## Y2O3 [R-3c, No. 167], T = 600 K
r2SCAN results
lattice thermal conductivity within one 100 nm grain (a): 4.4 W/(m K)
lattice thermal conductivity within one 100 nm grain (b): 4.4 W/(m K)
lattice thermal conductivity within one 100 nm grain (c): 3.9 W/(m K)

## TlCuHfS3 [Cmcm, No. 63], T = 300 K
r2SCAN results
lattice thermal conductivity within one 100 nm grain (a): 2.1 W/(m K)
lattice thermal conductivity within one 100 nm grain (b): 0.30 W/(m K)
lattice thermal conductivity within one 100 nm grain (c): 1.8 W/(m K)